We ran r2SCAN+rVV10 on PtCs₂I₂Cl₄ (I4/mmm, #139) and found that its density ρ is 4.95 g cm⁻³, its formation energy ΔE_cp relative to the most competing phases is 30 meV per atom and its crystal binding energy relative to isolated atoms is 3.11 eV/atom.

We ran r2SCAN+rVV10 on Rb2PdI5 (C2/m) and found that its density ρ is 4.59 g cm⁻³, its formation energy ΔE_cp relative to the most competing phases is 56 meV per atom and its crystal binding energy relative to isolated atoms is 2.59 eV/atom.

We ran DFT-PBE on TlAgTh (P6₃mc, #186) and found that its density ρ is 11.54 g cm⁻³, its crystal binding energy relative to isolated atoms is 3.77 eV/atom and its density of states at the Fermi level is 0.45 per eV per atom.

When BaSbBr (Pnma, #62) is calculated with vdW-DF3-opt2, the density ρ is 5.41 g cm⁻³ and the formation energy ΔE_cp relative to the most competing phases is 81 meV per atom.

We ran DFT (r2SCAN) on TcP₄ (Pbca, #61) and found that its density ρ is 4.68 g cm⁻³, its formation energy ΔE_cp relative to the most competing phases is -70 meV per atom and its crystal binding energy relative to isolated atoms is 4.45 eV/atom. As measured, it has a density of 4.75 g/cm³ (r (orthorhombic), 298 K, X-ray density).

When Li7ONS (I4mm) is calculated with r2SCAN+rVV10, the density ρ is 1.83 g cm⁻³, the formation energy ΔE_cp relative to the most competing phases is 65 meV per atom and the crystal binding energy relative to isolated atoms is 3.38 eV/atom.

We ran DFT (r2SCAN) on MnNiO₃ (R3c, #161) and found that its density ρ is 5.81 g cm⁻³, its formation energy ΔE_cp relative to the most competing phases is 67 meV per atom and its crystal binding energy relative to isolated atoms is 4.96 eV/atom.

When YCsFr₂Br₆ (I4/m, #87) is calculated with r2SCAN+rVV10, the density ρ is 4.38 g cm⁻³.

When BiCoO3 (Pcca) is calculated with r2SCAN+U, the density ρ is 7.59 g cm⁻³ and the formation energy ΔE_cp relative to the most competing phases is 109 meV per atom.

When FeB₃O₆ (P6₃/m, #176) is calculated with r2SCAN+U, the density ρ is 2.67 g cm⁻³.

When GaCo₂Nb₂Sb (P-4m2, #115) is calculated with DFT (r2SCAN), the density ρ is 8.37 g cm⁻³, the formation energy ΔE_cp relative to the most competing phases is 19 meV per atom and the crystal binding energy relative to isolated atoms is 4.99 eV/atom.

We ran DFT (r2SCAN) on Ba3BiAs (R3c) and found that its density ρ is 4.85 g cm⁻³ and its crystal binding energy relative to isolated atoms is 3.47 eV/atom.

We ran DFT (r2SCAN) on Cd₂PbO₄ (Pbam, #55) and found that its density ρ is 8.77 g cm⁻³, its formation energy ΔE_cp relative to the most competing phases is -13 meV per atom and its crystal binding energy relative to isolated atoms is 3.48 eV/atom.

When K₅RbS₃ (Imm2, #44) is calculated with r2SCAN+rVV10, the density ρ is 2.05 g cm⁻³, the formation energy ΔE_cp relative to the most competing phases is 11 meV per atom and the crystal binding energy relative to isolated atoms is 2.89 eV/atom.

When CrFeLa₂O₆ (P2₁/c, #14) is calculated with r2SCAN+rVV10, the density ρ is 6.76 g cm⁻³, the formation energy ΔE_cp relative to the most competing phases is 8 meV per atom and the crystal binding energy relative to isolated atoms is 6.47 eV/atom.

When TcFeO₃ (Pnma, #62) is calculated with r2SCAN+U, the density ρ is 6.35 g cm⁻³.

When Ga₂PdS₄ (I4/m, #87) is calculated with DFT (r2SCAN), the density ρ is 4.19 g cm⁻³, the formation energy ΔE_cp relative to the most competing phases is 21 meV per atom and the crystal binding energy relative to isolated atoms is 3.78 eV/atom.

When BaCoTeO6 (P312) is calculated with r2SCAN+U, the density ρ is 5.38 g cm⁻³ and the formation energy ΔE_cp relative to the most competing phases is 3 meV per atom.

When K₂CdN₁₂ (C2, #5) is calculated with DFT (r2SCAN), the density ρ is 2.44 g cm⁻³, the formation energy ΔE_cp relative to the most competing phases is 220 meV per atom and the crystal binding energy relative to isolated atoms is 3.91 eV/atom.

When alpha-platinum dioxide (P-3m1, #164) is calculated with r2SCAN+rVV10, the density ρ is 11.10 g cm⁻³, the formation energy ΔE_cp relative to the most competing phases is 69 meV per atom and the crystal binding energy relative to isolated atoms is 4.54 eV/atom. Measurements on it find a density of 10.2 g/cm³.

We ran r2SCAN+rVV10 on ordered SrSe₀.₅S₀.₅ (Fd-3m, #227) and found that its density ρ is 4.13 g cm⁻³, its formation energy ΔE_cp relative to the most competing phases is 6 meV per atom and its crystal binding energy relative to isolated atoms is 4.85 eV/atom.

When BiBaNa (P-62m, #189) is calculated with r2SCAN+rVV10, the density ρ is 5.61 g cm⁻³, the formation energy ΔE_cp relative to the most competing phases is -80 meV per atom and the crystal binding energy relative to isolated atoms is 2.94 eV/atom.

We ran DFT (r2SCAN) on ZrNiSi (Pnma) and found that its density ρ is 6.63 g cm⁻³, its formation energy ΔE_cp relative to the most competing phases is -36 meV per atom, its crystal binding energy relative to isolated atoms is 5.94 eV/atom and its density of states at the Fermi level is 0.16 per eV per atom.

We ran r2SCAN+U on Mn₅O₈ (R-3m, #166) and found that its density ρ is 4.81 g cm⁻³. In experiments on Mn5O8 (phase not stated), the density is 4.85 g/cm³ (293 K).